| compound | space group | theory | C44 [GPa] | Poisson's ratio (Voigt–Reuss–Hill average) | longitudinal acoustic velocity (polycrystalline average) [km/s] | aggregate shear-wave velocity V$_S$ [km/s] | Debye temperature from elastic constants [K] |
|---|---|---|---|---|---|---|---|
| TaNbCN | R-3m | PET-OMAD-S (machine-learned potential) | 194.1 | 0.279 | 6.562 | 3.634 | 545.3 |